Calculated properties

[PBE] FeNi3B4 in Pm: net magnetic moment μ = 0.12 μB per atom
[RPBE] VFeO₄-II, +0.75% shear strain between [001] and [010] (remark: not the ground state): net magnetic moment μ = 0.83 μB per atom
[mBJ] MnPS₃ in C2/m, #12, -4.5% uniaxial strain along [100]: net magnetic moment μ = 0.00 μB per atom
[PBEsol] VMnCS in P3m1, #156, +1.2% biaxial strain in the (0001) plane: net magnetic moment μ = 0.45 μB per atom
[optB88-vdW] Ni₅PtFeMn in P4/mmm, #123, -3% biaxial strain in the (100) plane, other dimensions held: net magnetic moment μ = 1.16 μB per atom
[WC] Pd₂CoMn in Pmmm, #47, -0.5% uniaxial strain along [001]: net magnetic moment μ = 1.58 μB per atom
[PBEsol] FeRuBi₂O₆ in R3, #146, -0.5% biaxial strain in the (0001) plane: net magnetic moment μ = 0.39 μB per atom
[PBE] γ-Co₂SiO₄: net magnetic moment μ = 0.86 μB per atom
[PBE] ZrTi2TaVN5 in Imm2, -4.5% uniaxial strain along [001]: net magnetic moment μ = 0.13 μB per atom
[LDA] CrFeSiGe in P2₁, #4: net magnetic moment μ = 0.39 μB per atom
[r2SCAN] Ni₂Cs₂O₃F₂ in C2/m, #12: net magnetic moment μ = 0.00 μB per atom
[SCAN] CrLaAsS in P4/nmm, #129: net magnetic moment μ = 0.00 μB per atom
[r2SCAN] Rb2MnF6 in Fm-3m, +0.8% biaxial strain in the (111) plane: net magnetic moment μ = 0.33 μB per atom
[PBE+D3(BJ)] VWS₃Se in P3m1, #156, +3% uniaxial strain along [11-20], other dimensions held: net magnetic moment μ = 0.14 μB per atom
[PBE+U] Ni₅Mn₂Sr₂F₁₈ in P-1, #2: net magnetic moment μ = 0.15 μB per atom
[PBEsol] Co₂NiNb in P4/mmm, #123, on the lattice of NbRhCo2: net magnetic moment μ = 0.19 μB per atom